Calculated properties

Within PBEsol, IrV$_{5}$ (Cmmm) (at 8 GPa) is found to have a density of states within about 0.2 eV of the Fermi level of 0.745 states/eV per atom.
Ag$_{3}$Pt (I4/mmm) was studied in r²SCAN+SOC, where its density of states within about 0.2 eV of the Fermi level equals 0.286 states/eV per atom and its mean Fermi velocity equals 9.108 10⁵ m/s.
ordered TiGe$_{0.4}$Si$_{0.6}$ (P2/m) (at 3 GPa) was studied in LDA (remark: doubtful), where its density of states within about 0.2 eV of the Fermi level equals 0.563 states/eV per atom.
Within PBEsol, IrRu (P$\bar{3}$m1) (-1% biaxial strain in the (0001) plane) (remark: doubtful: the average over energy may be far from the value at the Fermi level itself, and can even change the other way) is found to have a density of states within about 0.2 eV of the Fermi level of 0.867 states/eV per atom.
Within BEEF-vdW, CaNi$_{2}$Sb$_{2}$ (I4/mmm) (on the lattice of SrNi2Sb2) is found to have a density of states within about 0.2 eV of the Fermi level of 0.523 states/eV per atom.
Within PBEsol+D3(BJ), Al$_{5}$AsN$_{3}$P (Imm2) (+1% biaxial strain in the (010) plane) is found to have a density of states within about 0.2 eV of the Fermi level of 0.046 states/eV per atom.
Sr2Cu3O5 (Cmmm) (+2% biaxial strain in the (010) plane) was studied in SOGGA, where its density of states within about 0.2 eV of the Fermi level equals 0.326 states/eV per atom.
Within HSE06, BaCo$_{2}$Si (P6$_{3}$/mmc) (-1.2% biaxial strain in the (0001) plane) is found to have a density of states within about 0.2 eV of the Fermi level of 0.242 states/eV per atom, a spin polarisation near the Fermi level of -14.30 % and a largest spin moment on one atom of 1.832 μB.
Within HSE06, Al$_{6}$MnPb$_{2}$ (P$\bar{6}$2m) is found to have a density of states within about 0.2 eV of the Fermi level of 0.315 states/eV per atom, a spin polarisation near the Fermi level of -10.11 % and a largest spin moment on one atom of 2.975 μB.
Within TPSS, SeV$_{2}$ (P4/nmm) (+2.4% uniaxial strain along [001], other dimensions held) is found to have a density of states within about 0.2 eV of the Fermi level of 0.846 states/eV per atom.
Within HSE06, Ca$_{3}$Ge$_{6}$Mg (Pm) is found to have a density of states within about 0.2 eV of the Fermi level of 0.098 states/eV per atom.
ordered Sn$_{0.6}$Ge$_{0.4}$ (Imm2) was studied in OFR2, where its density of states within about 0.2 eV of the Fermi level equals 0.068 states/eV per atom.
Within LDA, ordered InSbS$_{1.5}$Te$_{1.5}$ (P2/m) is found to have a density of states within about 0.2 eV of the Fermi level of 0.238 states/eV per atom.
Within r2SCAN, MgScZr (I4mm) is found to have a density of states within about 0.2 eV of the Fermi level of 0.797 states/eV per atom, a mean Fermi velocity of 2.685 10⁵ m/s, a shear modulus (Hill average) of 35.86 GPa, a Young's modulus (Hill average) of 89.83 GPa, an elastic constant C11 of 111.5 GPa and an elastic constant C12 of 27.29 GPa.
Ga5Sn2 (C2/m) was studied in PBEsol, where its density of states within about 0.2 eV of the Fermi level equals 0.388 states/eV per atom.
Within LDA, AlCu$_{4}$Sc$_{5}$ (P4/mmm) is found to have a density of states within about 0.2 eV of the Fermi level of 0.743 states/eV per atom.